Calculated properties

r2SCAN gives a silicon interstitial in ordered Mg$_{0.125}$Zn$_{0.875}$Se (#216) (ordered alloy) (remark: the guest may have taken a host atom's site) a distance from the Si atom to its nearest neighbour, Se (charge +4) of 2.30 Å.